- BNbO4 (F-43m, No. 216), P(O), 1 out of 16: PBEsol energy of substitution 6.07 eV
- PtIr3Ge4 (Pm, No. 6), Ru(Ir) (site 1 of 3), 1 out of 12: HSE06 energy of substitution 0.48 eV
- Mo3K2As3 (P-6m2, No. 187), P(As) (site 1 of 2), 1 out of 12: LDA (remark: doubtful: it includes the strain energy of another functional's geometry) energy of substitution -0.19 eV
- CuLi2AsS4 (I-42m, No. 121), Cd(Li), 1 out of 8: vdW-DF3-opt1 (remark: doubtful: it includes the strain energy of another functional's geometry) energy of substitution 1.59 eV
- stannite CZGSe, Pt(Cu), 1 out of 8: PBEsol energy of substitution 1.13 eV
- RhLaC2 (P4_1, No. 76), Ni(Rh), 1 out of 8: r²SCAN+rVV10 energy of substitution 0.29 eV
- TiW2SiC4 (P3m1, No. 156), Ge(C) (next to 4 W), 1 out of 16: SG4 (remark: doubtful: it includes the strain energy of another functional's geometry) energy of substitution 1.69 eV
- TiZrN2 (P4mm, No. 99), S(N) (site 3 of 6), 1 out of 24: PET-OMat-S (machine-learned potential) energy of substitution 3.11 eV
- Zr5Te4 (I4/m, No. 87), Ru(Zr) (12-fold site), 1 out of 15: PBEsol energy of substitution 1.24 eV
- Sn4AgIr3Ba2 (C222, No. 21), Al(Sn) (site 1 of 3), 1 out of 12: r²SCAN+SOC (remark: doubtful: it includes the strain energy of another functional's geometry) energy of substitution -0.08 eV
- BaPt2P (I41/amd), C substituting for P, 1 in 8: PET-OMAD-S (machine-learned potential) energy of substitution 2.83 eV
- delta′-Ti2N (I41/amd), Zr substituting for Ti, 1 in 20: PBEsol energy of substitution 0.42 eV
- ZnNiBe6 (R-3m, No. 166), Ga(Be) (next to 10 Be, 1 Ni and 3 Zn), 1 out of 24: HSE06 (remark: doubtful) energy of substitution 0.66 eV
- ZrO2 (zirconium dioxide) (P4_2/nmc, No. 137), Gd(Zr), 1 out of 8: r2SCAN (remark: doubtful: it includes the strain energy of another functional's geometry) energy of substitution 2.86 eV
- CoBaSO (P2_1/m, No. 11), La(Ba), 1 out of 8: PBEsol (remark: doubtful) energy of substitution -0.81 eV
- Sn4S6SeTe (P3m1, No. 156), Al(Sn) (site 4 of 4), 1 out of 16: r²SCAN+D3(BJ)-ATM (remark: doubtful) energy of substitution -0.84 eV